DFT results

r2SCAN+rVV10 predicts that the reaction O-H* + NbCl5 → O-NbCl4* + HCl (first ligand exchange) on α-cristobalite SiO2(101) with a single-silanol surface concentration of 4.9 × 10¹⁴ cm⁻² (in-plane supercell area of 1.63 nm²) has a ZPE correction to the activation energy relative to the adsorbed state of -0.03 eV, a zero-point vibrational energy (ZPVE) correction to the transition state energy with respect to the isolated reactants of 0.01 eV, a vibrational zero-point contribution to the adsorption energy ΔE_ads in the pre-reaction complex of 0.04 eV and a change in zero-point energy from isolated reactants to isolated products of -0.12 eV.
r2SCAN+rVV10 predicts that the etch step *Ga + *NH + HCl(g) + H2O(g) → *Ga-Cl + *NH-H + H2O(g) (HCl splitting its H-Cl bond over Ga and NH, with H2O as the proton's relay) on OH- and H-covered (10-10) face of GaN (one OH on each topmost gallium, one H on each topmost nitrogen) (simulation cell of 0.99 nm²) has a zero-point energy correction to the barrier relative to the adsorbed reactant of 0.01 eV, a zero-point correction to the barrier measured from the separated reactants of 0.17 eV, a zero-point correction ΔE_ZPE to the adsorption energy of the co-adsorbed reactant pair of 0.15 eV and a zero-point contribution to ΔE_rxn from separated reactants to separated products of 0.14 eV.
r2SCAN+rVV10 gives the reaction SiH2* → SiH* + H* (decomposition of an adsorbed fragment; the group's H moves to a surface Si atom that is bonded to its site) bridging neighbouring atoms of two dimers in one row (Ge and Ge) on (001)-(2×1) surface of Si, clean away from the reaction site (A = 2.36 nm² per surface cell) a ΔZPE‡ of -0.09 eV.
r2SCAN+rVV10 gives the etch step (*O)(*Si)(*SiH)SiF + HF(g) → (*O)(*SiH)SiF2 + *SiH (HF breaking the Si-Si back bond; O inserted in one of its back bonds) on (2×1)-reconstructed Si(100) carrying one H on every dimer atom (surface area of 1.18 nm² per cell) a ZPE correction to the activation energy from the adsorbed state of -0.11 eV, a ΔZPE‡ (separated reactants → TS) of -0.03 eV, a ZPE contribution to the adsorption energy of the unreacted adsorbed state of 0.07 eV and a ΔZPE of reaction (separated reactants → product) of 0.04 eV.
r2SCAN+rVV10 gives the reaction H2 → H* + H* (dissociative adsorption) on adsorbate-free Cu(111) (A = 0.88 nm² per surface cell) a ZPE correction to the activation barrier, relative to the adsorbed state of -0.02 eV, a difference in zero-point energy between the transition state and the separated reactants of 0.00 eV, a change in the pre-reaction adsorption energy on including ZPE of 0.02 eV and a ΔZPE of reaction (separated reactants → product) of 0.05 eV.
r2SCAN+rVV10 gives the reaction SiH2Cl2(g) → SiHCl2* + H* (dissociative adsorption; SiHCl2 goes to the C atom and H to the Si atom) at an atom of a step's edge and a top atom bonded to it (bare C and bare Si) on stepped 4H-SiC(0001) surface with bilayer steps, H-terminated except at the reaction site (A = 2.62 nm² per surface cell) a ZPE correction to the activation barrier, relative to the adsorbed state of -0.01 eV, a difference in zero-point energy between the transition state and the separated reactants of 0.02 eV, a change in the pre-reaction adsorption energy on including ZPE of 0.03 eV and a ΔZPE of reaction (separated reactants → product) of 0.08 eV.
r2SCAN+rVV10 predicts that the reaction H* + H* → H2(g) (recombinative desorption) at the two atoms of one dimer (Si-H and Si-H) on H-covered Si(001)-2×1, with one P atom in the nearest like top site that isn't bonded to the site (no H on P, 2.36 nm² cell) has a ΔZPE‡ of -0.09 eV and a ΔZPE of reaction (to separated products) of -0.16 eV.
r2SCAN+rVV10 gives the reaction WF6 → WF5* + F* (dissociative adsorption) on adsorbate-free W(110) (A = 1.13 nm² per surface cell) a ZPE correction to the activation barrier, relative to the adsorbed state of -0.01 eV, a difference in zero-point energy between the transition state and the separated reactants of 0.01 eV, a change in the pre-reaction adsorption energy on including ZPE of 0.01 eV and a ΔZPE of reaction (separated reactants → product) of -0.02 eV.
r2SCAN+rVV10 gives the etch step (*N)2(*NH)GeF + H2O(g) → (*N)2GeF(OH)···*NH2 (H2O adding across the Ge-N back bond (to *NH); Ge in place of the reacting Si atom) on β-Si3N4(0001) (NH2: 6.0 nm⁻², NH: 6.0 nm⁻²) (simulation cell of 1.50 nm²) a zero-point energy correction to the barrier relative to the adsorbed reactant of -0.07 eV, a zero-point correction to the barrier measured from the separated reactants of 0.01 eV, a ZPE(adsorbed reactant state) − ZPE(separated reactants) of 0.07 eV and a ΔZPE of reaction, from isolated reactants to product of 0.14 eV.
r2SCAN+rVV10 gives the reaction O-H* + SiMe3(NMe2) → O-SiMe3* + HNMe2 (first ligand exchange) on Ge(100)-(2×1), with one OH and one H on each dimer, and every OH on the same side of the row (1.28 nm² cell) a ZPE correction to the activation barrier, relative to the adsorbed state of 0.03 eV, a difference in zero-point energy between the transition state and the separated reactants of 0.04 eV, a change in the pre-reaction adsorption energy on including ZPE of 0.01 eV and a zero-point vibrational energy (ZPVE) correction to the reaction energy between separated reactants and separated products of 0.06 eV.
r2SCAN+rVV10 predicts that the reaction (O)2AlCl* + H2O → (O)2Al(OH)* + HCl (co-reactant's ligand exchange; following O-H* + AlCl3 → O-AlCl2* + HCl and then O-H* + O-AlCl2* → (O)2AlCl* + HCl; the grafted Al is bonded to two O and one OH of the surface) on hydroxylated α-Al2O3(0001) with 15.3 bridging OH/nm² (A = 1.37 nm² per surface cell) (remark: the saddle may be that of another motion) has a ZPE correction to the activation barrier, relative to the adsorbed state of -0.11 eV and a difference in zero-point energy between the transition state and the separated reactants of -0.02 eV.
r2SCAN+rVV10 predicts that the ligand transfer F* + Al(C2H5)3 → C2H5* + AlF(C2H5)2, which hands C2H5 to a top Zn atom (originally bonded to 4 F and 1 O) on fluorinated wurtzite ZnO(10-10) with 11.9 F/nm² (surface area of 1.34 nm² per cell) (remark: a structure isn't fully relaxed; its electronic state is in doubt; the surface is metastable, as it has a lower form) has a ZPE correction to the activation energy from the adsorbed state of 0.03 eV and a ZPE contribution to the adsorption energy of the unreacted adsorbed state of -0.02 eV.
r2SCAN+rVV10 predicts that the etch step *AlF + *F → AlF2(g) (the Al is an adatom, and takes F from the terrace) on Al(111) with 0.9 F/nm² on the terrace (surface area of 1.10 nm² per cell) (remark: the saddle may be that of another motion) has a change in activation energy on including zero-point energy, with the barrier taken from the path's initial configuration of -0.01 eV.
r2SCAN+rVV10 predicts that the reaction O-Zr(NEtMe)3* + H2O → O-Zr(NEtMe)2(OH)* + HNEtMe (co-reactant's ligand exchange; following O-H* + Zr(NEtMe)4 → O-Zr(NEtMe)3* + HNEtMe; the grafted Zr is bonded to two O of the surface) on hydroxylated m-ZrO2(-111), OH_br density = 4.5 nm⁻² (br = bridging) (A = 1.33 nm² per surface cell) has a ZPE correction to the activation barrier, relative to the adsorbed state of -0.10 eV, a difference in zero-point energy between the transition state and the separated reactants of 0.03 eV, a change in the pre-reaction adsorption energy on including ZPE of 0.13 eV and a zero-point vibrational energy (ZPVE) correction to the reaction energy between separated reactants and separated products of 0.06 eV.
r2SCAN+rVV10 gives the reaction O-SnMe3* + H2O → O-SnMe2(OH)* + CH4 (co-reactant's ligand exchange; following O-H* + SnMe4 → O-SnMe3* + CH4; the grafted Sn is bonded to one O of the surface) on amorphous InGaZnO4 with 6.9 OH/nm² (A = 1.16 nm² per surface cell) (remark: one patch of a glass that a learned potential made) a ZPE correction to the activation barrier, relative to the adsorbed state of -0.14 eV, a difference in zero-point energy between the transition state and the separated reactants of -0.03 eV, a change in the pre-reaction adsorption energy on including ZPE of 0.10 eV and a zero-point vibrational energy (ZPVE) correction to the reaction energy between separated reactants and separated products of 0.05 eV.
r2SCAN+rVV10 gives the reaction Cl* + H* → HCl(g) (recombinative desorption) at a threefold atom at the trench's edge and the dimer atom that it bears (Ga-Cl and As-H) on otherwise clean GaAs(001)-β2(2×4) surface (A = 2.55 nm² per surface cell) a ΔZPE‡ of -0.10 eV and a ΔZPE of reaction (to separated products) of -0.06 eV.
r2SCAN+rVV10 predicts that the reaction O-H* + Sn(NMe2)4 → O-Sn(NMe2)3* + HNMe2 (first ligand exchange) on hydroxylated m-HfO2(001), OH_br density = 7.6 nm⁻² (br = bridging) (A = 1.06 nm² per surface cell) (remark: crowded by its periodic images) has a ZPE correction to the activation barrier, relative to the adsorbed state of -0.05 eV and a difference in zero-point energy between the transition state and the separated reactants of -0.05 eV.